We ran DFT-PBE on Fe5Ni (space group No. 166) and found that its lattice parameter a is 3.890 angstrom, its c lattice constant is 18.99 angstrom, its calculated density is 6.766 g/cm^3, its mean distance to the closest neighbouring atom is 2.372 angstrom and its shortest interatomic distance is 2.365 angstrom. We ran HSEsol on AlAs2In4Sb3 (space group No. 160) and found that its computed band-gap energy is 0.00 eV. We ran GFN1-xTB (tight binding) on a neutral Se antisite on the W site (next to 2 S and 4 Se) in NbS4Se4W3 (space group No. 6) (24-atom host supercell) and found that its DOS within ~0.4 eV of EF is 0.431 states/eV per atom. When Ba2Pb2Zr3NbO12 (space group I4mm) is calculated with DFT-PBEsol, the heat of formation is -2.83 eV atom⁻¹. When the (0001) surface of GaAlO3 (space group R-3) (8.9 Å film) is calculated with WC (remark: doubtful: it includes the strain energy of another functional's geometry), the surface formation energy is 1.34 J/m2. We ran DFT-PBEsol on a film with its surfaces parallel to the (11-20) planes of aluminum antimonide (AlSb) (about 11 Å thick, with arsenic in place of the outermost antimony) and found that its mean distance to the closest neighbouring atom is 2.531 angstrom, its vertical distance between the top and bottom atoms is 8.535 angstrom and its distance from a substituent to the closest unsubstituted atom of the slab is 2.425 angstrom. We ran PBEsol+D3(BJ) on a substitutional N impurity at the O site (next to 1 I) in BrIO6Rb2 (space group No. 160) (N doping level: 16.7%) and found that its net μ_spin per cell is 1 μ_B and its largest atomic spin magnetic moment is 0.545 μ_B. We ran DFT-PBE on an Al5As3P2(11-20) slab (space group No. 160) (slab thickness = 6.0 Å) and found that its electron affinity is 5.06 eV. We ran PBE0@PBE on Li2N4NbTa (space group No. 12) and found that its computed band-gap energy is 2.68 eV. When Sb substituting for Te (next to 5 Mn and 1 Ni) in Mn3NiTe4 (space group P2/m) (6.25% Sb) is calculated with DFT-PBE, the DOS within ~0.4 eV of EF is 0.686 states/eV per atom, the spin polarisation of the electronic states near the Fermi level is -8.72 %, the net μ_spin per cell is 43.37 μ_B and the largest atomic spin magnetic moment is 3.809 μ_B. When the (100) surface of B19 MoIr (space group Pmma) (6.7 Å film) is calculated with DFT-PBE, the surface formation energy is 2.62 J/m2. When the (11-20) surface of TaSiC2 (space group R3m) (6.4 Å film) is calculated with DFT-r2SCAN, the VBM depth below vacuum is 4.35 eV. We ran DFT-r2SCAN on a substitutional Br impurity at the Te site in a sheet of indium monotelluride (InTe) (1 out of 18) and found that its lattice parameter a is 4.350 angstrom, its vertical distance between the top and bottom atoms is 5.589 angstrom, its average nearest-neighbor distance at the 3-coordinate dopant site is 2.872 angstrom and its per-atom area change ΔA/A0 is 0.557 %. We ran DFT-PBE on a neutral Sn antisite on the Cu site (site 3 of 3) in AuCu5Sn2 (space group No. 38) (32-atom simulation cell, with respect to the elemental phases) and found that its energy of formation is 1.08 eV. We ran AM05 on a neutral Ge antisite on the Mo site in GeMoSi (space group No. 107) (27-atom host supercell) and found that its DOS within ~0.4 eV of EF is 0.268 states/eV per atom. When an Al2AsInP2(11-20) slab (space group No. 156) (slab thickness = 8.0 Å) is calculated with DFT (LDA) (remark: doubtful: it includes the strain energy of another functional's geometry), the surface formation energy is 0.89 J/m2.